Computed values

formula; space group; system; method; remark; result
the reaction Hf(N(CH3)2)(NH2)* → Hf(NH2)* + N(CH3)2* on Hf/N-terminated HfN(100); -; -; harmonic transition-state theory on r2SCAN+rVV10//rev-vdW-DF2; the same calculation in rev-vdW-DF2 missed its lab check on barriers; "log10 of the rate constant of the forward reaction in s⁻¹ at 200 °C -6.2; log10 of the rate constant of the forward reaction in s⁻¹ at 300 °C -2.8; log10 of the rate constant of the forward reaction in s⁻¹ at 400 °C -0.4; log10 of the site-normalized backward rate constant in s⁻¹ at unit coverages, 300 °C 6.2"
second intermediate in the aqueous cleavage of the Si-H bond of Si(SiH3)(OH)2-H (a cluster model of silicon) by NH2O⁻; -; "3 further explicit waters, etchant at 1 mol/L, associative path; at this point: with the bond broken and a new group on the center"; ωB97M-V/SMD//B3LYP-D4; -; "central Si atomic charge (IAO) 1.50 e; net atomic charge of the leaving H from IAO population analysis -0.53 e"
molybdenum disilicide (MoSi2); I4/mmm; cleavage through a sheet of W on Mo sites in the (001) plane, C11b structure, 2.44 W per nm² or 1 per 4 primitive cells of the plane, neutral cell, cut between atomic planes 1.33 Å apart, with Si outermost on both sides, with W on the relaxed surface after cleaving; DFT-r2SCAN; -; "partial charge on tungsten from Bader analysis 0.00 e; shortest tungsten-silicon distance 2.568 Å; height of tungsten relative to the outermost substrate atom -1.22 Å"
amorphous indium-zinc oxide (2:1 In:Zn); -; "O atom (bonded to 4 In; 3.16 Å from the defect) at an O vacancy with one H 3.7 Å away (charge -1; as H on metal; the missing O was bonded to 1 In and 2 Zn; the metals nearest to the vacant site are Zn at 1.7 Å, In at 1.8 Å, Zn at 1.8 Å, Zn at 3.0 Å and In at 3.4 Å)"; LAK on r2SCAN geometries; "such values missed their lab check; a learned potential made the glass; it may ionize in a larger cell; metals trap two of the electrons, and in HSE06 such forms are almost never as stable as charge +1"; ¹⁷O quadrupole coupling constant (C_Q) 2.03 MHz
fluorinated α-phase Al2O3(0001), 15.3 bridging fluorine atoms per square nanometre; -; recoil ejection of F from the surface, kick 50° from the outward normal at a random open azimuth to the F atom, which has 2 F-Al bonds to the surface and is outermost, 1.37 nm² cell at 0 K; r2SCAN molecular dynamics; not checked against measurements; "threshold recoil energy 13.2 eV; ratio of the recoil energy threshold to the removal energy with atoms held fixed 1.68"
Si-doped antipolar orthorhombic Pbca Hf0.25Zr0.75O2 with 6.25% of the cation sites occupied by Si; -; stress-free, one quasi-random Zr23Hf7Si2O64 cell; r2SCAN+rVV10; "not checked against measurements; a more distorted form of the stress-free polar phase is lower"; energy relative to the polar orthorhombic Pca2_1 phase 17.9 meV per formula unit
amorphous indium-gallium oxide (2:1 In:Ga); -; "metal with a share of the trapped electrons at interstitial H (charge -1; with two electrons trapped on metals)"; LAK ΔSCF on r2SCAN geometries; "not checked against measurements; a learned potential made the glass; without the cell's charged background, about 0.2 eV higher per unit of positive charge; some sites may ionize in a larger cell; some sites aren't minima in HSE06; some sites include a lasting rearrangement of the glass; most sites are probably less stable than at charge +1"; "In 3d XPS binding-energy shift from the element's average in the defect-free film (mean over 48 In-occupied sites) -0.45 eV; lower end of the range of In 3d binding-energy shifts ΔEb at 48 In sites (zero at the In mean of the film without defects) -1.21 eV; XPS binding-energy shift of In 3d from the indium average in the defect-free film (highest value among 48 sites where the probed atom is In) 0.11 eV; ΔEB(In 3d) relative to the In average in the defect-free film (mean of the 8 sites coordinated to 3 O) -0.56 eV; ΔEB(In 3d) relative to the In average in the defect-free film (mean of the 27 sites coordinated to 4 O) -0.43 eV; ΔEB(In 3d) relative to the In average in the defect-free film (mean of the 12 sites coordinated to 5 O) -0.39 eV"
Ti2AlC; P63/mmc; vacancy-assisted bismuth migration, on Al's site, paired with a vacancy of Al; DFT-r2SCAN; -; "m_Bi at the TS 0.03 μ_B; V_rel (saddle point) 7.5 Å^3; d_min(Bi-Ti) at the TS 2.90 Å; d_min(Bi-Al) at the TS 3.00 Å"